At the HSE06 level, a neutral Ta_Ti center in Sr₃TaTi₂O₉ (P3̄m1) (supercell of 45 atoms) shows a density of states N(E) averaged over approximately EF ± 0.4 eV of 0.180 states/eV per atom.
According to r2SCAN, a neutral V_B center in AlBN₂ (P3m1) (supercell of 36 atoms) (remark: doubtful) has a largest single-site spin moment (m_max) of 0.514 μB.
At the PBEsol level, Cu2CoTi3S8 (R-3m) shows a density of states N(E) averaged over approximately EF ± 0.4 eV of 0.481 states/eV per atom, a DOS spin polarization near EF of 6.10 % and a largest single-site spin moment (m_max) of 0.188 μB.
At the LDA level, PtPdS₄ (C2/m) (remark: doubtful: it relaxed to a cell whose proportions differ from the given one's by over 8%) shows a density of states N(E) averaged over approximately EF ± 0.4 eV of 0.285 states/eV per atom.
At the PET-OMat-S (machine-learned potential) level, a Pd_Ti center in Ti₂InN MAX phase (on 1 of 16 sublattice sites) shows a ΔE_sub of 2.11 eV.
At the r²SCAN+D3(BJ) level, In₂Te₃(0001) (R3̄c) (13.3 Å thick) shows a density of states N(E) averaged over approximately EF ± 0.2 eV of 0.367 states/eV per atom.
According to PBEsol, Ru₄FeGa₅(110) (P4/mmm) (4.2 Å thick) has a density of states N(E) averaged over approximately EF ± 0.2 eV of 0.979 states/eV per atom and a largest single-site spin moment (m_max) of 2.416 μB.
According to SCAN+rVV10, Mg3Se2Te (Cm) has a V/N of 28.2 Å3/atom.
According to r²SCAN+D3(BJ), Sn4GeS4Se6 (P3m1) has a length of lattice vector a of 3.715 Å and a lattice constant c of 30.45 Å.
According to rVV10, a sheet of Mo₄S₅Se₂Te (Pm) (2 layers thick) has a harmonic average of the effective mass of holes over crystal directions of 1.427 m0.
At the HSE06 level, La₃AuO₆ (P2/m) shows a calculated band gap of 3.31 eV.
At the r²SCAN+D3(BJ) level, a sheet of VSe₂ (P6̄m2) (3 layers thick) (remark: doubtful) shows a CBM depth below vacuum of 5.36 eV.
At the BEEF-vdW level, Ni substituting for Ag in LaAg4Zn (F-43m) (1 in 16) (remark: doubtful: it includes the strain energy of another functional's geometry) shows a ΔE_sub of 0.19 eV.
At the BEEF-vdW level, a (100) film of SrInP (thickness t ≈ 7 Å (ordered-cell indices), Ca substitution at the outermost Sr sites) shows a calculated band gap of 0.00 eV.
At the PET-OMat-S (machine-learned potential) level, Sr₂GeS₄ (Fddd) shows a ΘD (elastic) of 280.9 K.
According to r2SCAN, a neutral Ga_Hf center in Hf₂Mn₃Ga (R3̄m) (supercell size: 24 atoms, reference: pure elements) has a formation enthalpy of 0.88 eV.